Simulation summary

DFT-r2SCAN gives monoclinic ordered Hf0.5Ti0.5O2 [P2/c] an electron effective mass of 3.20 m_e.

r2SCAN+rVV10 predicts that tetragonal HgLi2Cl4 [P-42m] has an electron effective mass of 0.45 m_e.

DFT-r2SCAN gives cubic Ca3AsN an electron effective mass of 0.37 m_e.

r2SCAN+rVV10 predicts that monoclinic TcPb2Br8 [C2/m] has an electron effective mass of 10.00 m_e.

r2SCAN+rVV10 predicts that triclinic C12H8N6O2S2 [P-1] has an electron effective mass of 3.80 m_e.

r2SCAN+U+rVV10 gives monoclinic MnCdI4 [C2/m] an electron effective mass of 0.60 m_e.

DFT-r2SCAN gives tetragonal CdThAs2O8 [I-4m2] an electron effective mass of 0.42 m_e.

DFT-r2SCAN predicts that tetragonal HgCuK2F6 [I4/m] has an electron effective mass of 2.40 m_e.

DFT-r2SCAN predicts that trigonal WAlYO6 [P-31c] has an electron effective mass of 1.40 m_e.

r2SCAN+rVV10 predicts that monoclinic ordered SnSe0.5S0.5 [P21/m] has an electron effective mass of 0.29 m_e.

r2SCAN+rVV10 gives monoclinic UY2Ca3As6 [C2/m] an electron effective mass of 16.00 m_e.

DFT-r2SCAN gives Ca4P2O [I4/mmm] an electron effective mass of 0.34 m_e.

r2SCAN+rVV10 predicts that ScInGeBr6 [P312] has an electron effective mass of 5.60 m_e.

r2SCAN+U gives monoclinic ordered Sr0.75Ca0.25VO3 [Cm] an electron effective mass of 2.30 m_e.

DFT-r2SCAN predicts that trigonal PbIrRbH6 [P3m1] has an electron effective mass of 0.81 m_e.

r2SCAN+U predicts that monoclinic W2VAlO8 [P2/c] has an electron effective mass of 5.00 m_e.